Simulation summary

## AuAl$_5$Si$_4$ in Cmcm, no. 63
r²SCAN results
formation energy: -0.01 eV/atom

## Y2Mn2O7 in Fd-3m
r²SCAN results
formation energy: -2.95 eV/atom

## RhIr$_2$S$_5$ in P$\bar{1}$, no. 2
r2SCAN+rVV10 results
formation energy: -0.45 eV/atom

## Hf$_2$PNS in P2$_1$/m, no. 11
r2SCAN+rVV10 results
formation energy: -1.62 eV/atom

## Bi3SbTe6 in R3m
r2SCAN+rVV10 results
formation energy: -0.23 eV/atom

## SrCu$_2$RhN$_3$ in P4/nmm, no. 129
r²SCAN results
formation energy: -0.07 eV/atom

## GdGaO$_2$ in P2$_1$, no. 4
r²SCAN results
formation energy: -2.71 eV/atom

## Fe$_3$CoN in P4/mmm, no. 123
r²SCAN results
formation energy: -0.04 eV/atom

## LaBiFe$_2$O$_6$ in Pmc2$_1$, no. 26
r²SCAN results
formation energy: -2.12 eV/atom

## YFeC in Imma, no. 74
r²SCAN results
formation energy: -0.18 eV/atom

## Ho2In3 in P4/m
r²SCAN results
formation energy: -0.55 eV/atom

## Cu$_2$HgRuSe$_4$ in P2$_1$, no. 4
r2SCAN+rVV10 results
formation energy: -0.25 eV/atom

## ZnFeO2 in Pna21
r2SCANh results
formation energy: -1.52 eV/atom

## beta-CaB$_4$O$_7$
r²SCAN results
formation energy: -2.80 eV/atom
measured: CaB4O7 (P21/c): formation enthalpy -3360.3 kJ/mol (single crystal, 298 K)

## Sr2Ca3O5 in R-3m
r²SCAN results
formation energy: -3.09 eV/atom

## YRhSe$_3$ in C2/m, no. 12, without spin polarization
r2SCAN+rVV10 results
formation energy: -1.29 eV/atom

## Hf$_2$Mn$_2$CoGa in C2/m, no. 12
r²SCAN results
formation energy: -0.33 eV/atom

## La$_3$Cu$_2$In$_3$ in P$\bar{6}$2m, no. 189
r²SCAN results
formation energy: -0.43 eV/atom

## NbVFeAl$_5$ in I4mm, no. 107
r²SCAN results
formation energy: -0.33 eV/atom

## LaCu$_5$Si in Pnma, no. 62
r²SCAN results
formation energy: -0.17 eV/atom

## GaCrGeS5 in P1
r2SCAN+rVV10 results
formation energy: -0.72 eV/atom

## BaSnRuO$_5$ in P$\bar{1}$, no. 2
r²SCAN results
formation energy: -1.94 eV/atom

## Cu$_4$OI$_2$ in Cm, no. 8
r2SCAN+rVV10 results
formation energy: -0.29 eV/atom

## Rb$_3$Ni$_2$Cl$_9$ in P2/c, no. 13
r²SCAN results
formation energy: -1.44 eV/atom

## Sn2MoO7 in P21
r2SCAN+rVV10 results
formation energy: -1.99 eV/atom

## Sr$_3$HfO$_5$ in C2, no. 5
r²SCAN results
formation energy: -3.31 eV/atom

## V$_5$B$_2$As in I4/mcm, no. 140
r²SCAN results
formation energy: -0.78 eV/atom

## AuSbS$_3$ in Pnma, no. 62
r2SCAN+rVV10 results
formation energy: 0.00 eV/atom

## WMo$_2$N$_6$ in P1, no. 1
r²SCAN results
formation energy: -0.38 eV/atom

## Ir$_2$SiO$_6$ in P2$_1$, no. 4
r²SCAN results
formation energy: -1.56 eV/atom

## CrFeNi$_2$ in P$\bar{1}$, no. 2
r²SCAN results
formation energy: -0.03 eV/atom

## La$_2$Ni$_2$Se$_5$ in C2, no. 5
r2SCAN+rVV10 results
formation energy: -1.39 eV/atom